Calculated properties

formula, functional, interface energy per unit area [J/m²]
6H-SiC(0001)/RhGa interface, r2SCAN, 1.52
TiCr2 on GaP(001), r2SCAN, -0.02
3C-SiC(100)/ZrAg interface, r2SCAN, 1.85
ZnTe(110)/NbPt2 interface, r2SCAN, 1.15